{"formula": "V3Mo8", "sg": "C2/m, no. 12", "case": "(100) slab, slab thickness = 14.1 Å", "xc": "GGA-PBEsol", "work function [eV]": 4.41}
{"formula": "K4Na2AsBi", "sg": "P-6m2, no. 187", "case": "Se_Bi, substitution level 1/4", "xc": "HSE", "remark": "doubtful: it includes the strain energy of another functional's geometry", "substitution energy E_sub [eV]": -1.10}
{"formula": "RaCa2As2", "sg": "P-3m1", "case": "(11-20) surface, 12.2 Å film", "xc": "HSE", "surface energy per unit area [J m⁻²]": 0.70}
{"formula": "LaYRu2Si2", "sg": "P4mm, no. 99", "xc": "vdW-DF-cx", "remark": "doubtful: it includes the strain energy of another functional's geometry", "formation energy [eV per atom]": -0.77}